{"formula": "KBiO2", "sg": "R-3m", "xc": "PBEsol", "orientationally averaged effective hole mass (harmonic average) [mₑ]": 2.474}
{"formula": "GeSiO4", "sg": "Cmmm", "xc": "SevenNet-l3i5 (machine-learned potential)", "formation energy per atom [eV/atom]": -2.10}
{"formula": "tetragonal ordered Sc0.5In0.5N", "sg": "P-4m2", "xc": "PBEsol", "orientationally averaged effective hole mass (harmonic average) [mₑ]": 1.116, "Hill-averaged shear modulus G_H [GPa]": 44.24, "aggregate Young's modulus Y (VRH) [GPa]": 120.2, "stiffness matrix element C11 [GPa]": 232.1, "stiffness matrix element C12 [GPa]": 76.33}
{"formula": "trigonal HgSiCS", "sg": "P3m1", "xc": "RPBE", "remark": "doubtful: the gap is so narrow that the bands may be inverted", "average electron effective mass [mₑ]": 0.08}
{"formula": "GeSb2Te4", "sg": "I-4m2", "xc": "LDA", "atomic volume [Å³ per atom]": 30.2}
{"formula": "monoclinic ordered Zr0.25Ti0.75O2", "sg": "C2/m", "case": "at 12 GPa", "xc": "LDA", "atomic volume [Å³ per atom]": 10.1}
{"formula": "Li2BaTa2O7", "sg": "I4/mmm", "case": "+1.5% uniaxial strain along [110], other dimensions held", "xc": "r2SCAN", "average electron effective mass [mₑ]": 0.46}
{"formula": "rhombohedral intermetallic Ni4AuCuSn2", "sg": "R-3m", "xc": "PBEsol", "calculated density [g/cm^3]": 11.23, "average nearest-neighbor distance [Å]": 2.536, "lattice parameter along the a axis [Å]": 4.235, "average Au-site bond length (14 nearest neighbors) [Å]": 2.805}